Calculated properties

SnGe11 in C222, Pb substituting for Sn, 1 in 4; DFT-LDA; density of states within about 0.4 eV of the Fermi level: 0.052 states/eV per atom
MgRuIrSn in F-43m; DFT (PBEsol); density of states within about 0.4 eV of the Fermi level: 0.485 states/eV per atom
CaPd2In7 in I4/mmm, neutral antisite In on the Pd sublattice (In_Pd), supercell size: 30 atoms; r2SCAN meta-GGA; density of states within about 0.4 eV of the Fermi level: 0.326 states/eV per atom
Cu3AsS2Se2 in Fmm2, W replacing As (W_As), 1/4 substitution; r2SCAN+rVV10+SOC; density of states within about 0.4 eV of the Fermi level: 0.249 states/eV per atom
Mg3Au in P63cm; r2SCAN+SOC; density of states within about 0.4 eV of the Fermi level: 0.297 states/eV per atom
HfNi2Si2 in I4/mmm, Mg replacing Hf (Mg_Hf), 1/5 substitution; HSE06 hybrid DFT; density of states within about 0.4 eV of the Fermi level: 0.338 states/eV per atom
TiRu3O8 in P2/m; r2SCAN+D3(BJ)-ATM; density of states within about 0.4 eV of the Fermi level: 0.578 states/eV per atom
Ca3Au4Zn7 in P-1; rev-vdW-DF2; density of states within about 0.4 eV of the Fermi level: 0.403 states/eV per atom
TiTaNb6 in Amm2; TASK; density of states within about 0.4 eV of the Fermi level: 1.282 states/eV per atom
Ti2ZnN MAX phase, Mg replacing Ti (Mg_Ti), 1/16 substitution; DFT (PBEsol); density of states within about 0.4 eV of the Fermi level: 0.548 states/eV per atom
titanium disulfide in P42/mnm; MS-PBEl; density of states within about 0.4 eV of the Fermi level: 0.142 states/eV per atom
Nb8NiPt3 in I4mm; HISS; density of states within about 0.4 eV of the Fermi level: 0.637 states/eV per atom; energy of mixing from Nb2Pt and Nb2Ni in the P4/nmm structure: -2.519 meV/atom
BaZn3Ga in I4mm, neutral vacant Zn site (Va_Zn) (4-fold site), supercell size: 25 atoms; r2SCAN meta-GGA; density of states within about 0.4 eV of the Fermi level: 0.513 states/eV per atom
FeNi3B2 in C2, Zn replacing Ni (Zn_Ni) (next to 4 B, 4 Fe and 7 Ni), x_Zn = 16.7%; AM05; density of states within about 0.4 eV of the Fermi level: 0.649 states/eV per atom; spin polarisation near the Fermi level: -26.89 %; net spin moment of the cell: 3.539 μB; largest spin moment on one atom: 1.784 μB
Ti6Mo2SiC3 in C2, neutral vacant Mo site (Va_Mo), supercell size: 24 atoms; r2SCAN meta-GGA; density of states within about 0.4 eV of the Fermi level: 0.714 states/eV per atom
La8CuSn2 in P-1, Pb replacing Sn (Pb_Sn), 1/6 substitution; DFT (PBEsol); density of states within about 0.4 eV of the Fermi level: 1.190 states/eV per atom
silicon carbide in C2; DFT-LDA; density of states within about 0.4 eV of the Fermi level: 0.205 states/eV per atom
MgZr3C2 in P63/mmc, neutral Zr interstitial (Zr_i), supercell size: 36 atoms; DFT-LDA; density of states within about 0.4 eV of the Fermi level: 0.493 states/eV per atom
LaZr2Ga2 in I4/mmm, neutral antisite Ga on the Zr sublattice (Ga_Zr), supercell size: 25 atoms; r2SCAN+SOC; density of states within about 0.4 eV of the Fermi level: 0.943 states/eV per atom
HfAgGe2 in P4/nmm; r2SCAN meta-GGA; density of states within about 0.4 eV of the Fermi level: 0.365 states/eV per atom
Sr10Si10O in C2/m, neutral N in an interstitial position (N_i), supercell size: 42 atoms; r2SCAN+D4+SOC; density of states within about 0.4 eV of the Fermi level: 0.226 states/eV per atom
WMoCrC3 in P3m1; HISS+SOC; density of states within about 0.4 eV of the Fermi level: 0.142 states/eV per atom
Ni5Pd3B4 in Cm; DFT (PBEsol); density of states within about 0.4 eV of the Fermi level: 0.465 states/eV per atom
Nb2Pd in P4/nmm, Cu replacing Pd (Cu_Pd), 1/8 substitution; r2SCAN meta-GGA; density of states within about 0.4 eV of the Fermi level: 0.796 states/eV per atom